DFT results

* Pt3Cu2 in P4/m, (110)-oriented surface, 8.6 Å slab: r2SCAN meta-GGA surface energy 2.08 J/m2
* Ti4Nb3 in I4/mmm, (110)-oriented surface, 11.5 Å slab: HSE06 hybrid DFT (remark: doubtful: it includes the strain energy of another functional's geometry) surface energy 1.99 J/m2
* D019 La3Al, (0001)-oriented surface, 13.4 Å slab: HSE06 hybrid DFT (remark: doubtful: it includes the strain energy of another functional's geometry) surface energy 0.83 J/m2
* Pt2AuGa2 in P4/mbm, (100) surface, 7.4 Å film: DFT (PBEsol) surface energy 1.41 J/m2
* Sr2NiGe2 in C2/m, (010)-oriented surface, 6.4 Å slab: HSE06 hybrid DFT (remark: doubtful: it includes the strain energy of another functional's geometry) surface energy 0.87 J/m2
* ZrNbSi in Pnma, (010)-oriented surface, 3.6 Å slab: r2SCAN meta-GGA surface energy 2.29 J/m2
* Zr3FeCu in C2/m, (100)-oriented surface, 3.9 Å slab: DFT (PBEsol) surface energy 1.92 J/m2
* Ti2GaSi3 in Amm2, (010)-oriented surface, 3.6 Å slab: PET-OMAD-S (machine-learned potential) surface energy 2.07 J/m2